formula; space group; system; theory; remark; result
HfTiC; R3m; (0001) in-plane biaxial strain of +1%; GGA-PBE; -; strain normal to the (0001) plane -0.576 %
ordered Si₀.₅Sn₀.₅; Pm3̄m; -; PET-OMat-S (machine-learned potential); -; volume 21.5 Å³/atom
ordered W₀.₇₅Mo₀.₂₅Se₂; Pmm2; (010) in-plane biaxial strain of +1.5%; GFN1-xTB (tight binding); -; volume 19.5 Å³/atom
normal spinel nickel(II) aluminate; -; under uniaxial strain of +0.75% in the [110] direction; GGA-PBEsol; -; "largest spin moment on one atom 1.562 μB; energy relative to the unstrained cell 0.217 meV/atom; uniaxial stress, positive in tension 1.107 GPa"
GaAlP2; P3m1; -; r²SCAN; without LO-TO splitting; top optical phonon 441 cm-1
Ga₄PNSb₂; I4̄; -; PET-OMat-S (machine-learned potential); -; bulk modulus 70 GPa
ScIn2AlN4; C2/m; -; DFT-LDA; -; hole mass (harmonic mean over directions) 0.465 m_e
ordered Sn₀.₂₅Si₀.₇₅C; P3m1; -; GGA-PBE; -; theoretical band gap 1.12 eV